compound & symmetry & functional & modulus of rigidity (G) [GPa] & Young's modulus [GPa] \\
\hline
LaGeSe$_{3}$ & #14 & r²SCAN+rVV10 & 22 & 57 \\
Bi$_{3}$AsSe$_{3}$ & #160 & r²SCAN & 18 & 45 \\
lead yttrium copper sulfide PbYCuS$_{3}$ & #62 & r²SCAN+rVV10 & 33 & 84 \\
Zn2SiS4 & I-42m & r²SCAN & 29 & 73 \\
SrAuGa & Pnma & r²SCAN & 22 & 58 \\
Y-Co-Ga compound Y$_{3}$Co$_{3}$Ga$_{8}$ & #71 & r²SCAN & 65 & 161 \\
yttrium tin telluride Y$_{10}$Sn$_{3}$Te$_{3}$ & #189 & r²SCAN+rVV10 & 41 & 101 \\
Zr-Cd-In compound Zr$_{5}$CdIn$_{3}$ & #193 & r²SCAN & 55 & 140 \\